Simulation summary

| compound | symmetry | system | functional | remark | result |
|---|---|---|---|---|---|
| BaSrCd4Si4 | Cm | +2% biaxial strain in the (001) plane | DFT-PBEsol | - | strain energy per atom 6.488 meV atom⁻¹; average in-plane stress (σxx + σyy)/2 (tensile > 0) 2.261 GPa |
| orthorhombic SiSe2 (silicon diselenide) | Ibam, No. 72 | under biaxial strain of +0.75% in the (100) plane | DFT (LDA) | - | strain energy per atom 0.590 meV atom⁻¹; average in-plane stress (σxx + σyy)/2 (tensile > 0) 0.474 GPa |
| rhombohedral B2 Ge1 O6 Pb1 | R-3, No. 148 | (0001)-plane biaxial strain: +3%, cell clamped out of plane | DFT-PBE | - | strain energy per atom 20.92 meV atom⁻¹; average in-plane stress (σxx + σyy)/2 (tensile > 0) 9.073 GPa |
| WS2 (tungsten disulfide) | - | isolated sheet, biaxial strain ε∥ = +1% | CHGNet 0.3.0+D3(BJ) (machine-learned potential) | - | strain energy per atom 3.482 meV atom⁻¹; avg. in-plane σ2D (tension > 0) 1.679 N/m |
| rhombohedral ordered Ge0.5Si3Sn0.5C3 | R3m, No. 160 | -1% uniaxial deformation along [11-20] | MACE-MPA-0 (machine-learned potential) | doubtful | strain energy per atom 0.924 meV atom⁻¹; stress along the uniaxial loading direction (positive for tension) -2.406 GPa |
| tetragonal Pb1 Se1 Sn1 Te1 | P4/mmm, No. 123 | shear strain of +3.6% between the [110] and [001] directions | DFT (LDA) | - | strain energy per atom 2.168 meV atom⁻¹; tangential stress 0.664 GPa |
| trigonal ordered Mg0.25Zn0.75O | P3m1, No. 156 | +3% uniaxial deformation along [0001] | DFT (LDA) | - | strain energy per atom 4.708 meV atom⁻¹; stress along the uniaxial loading direction (positive for tension) 4.497 GPa |
| hexagonal O1 Te2 Y2 | P-6m2, No. 187 | -2% uniaxial deformation along [0001] | DFT-PBE | - | strain energy per atom 5.748 meV atom⁻¹; stress along the uniaxial loading direction (positive for tension) -3.389 GPa |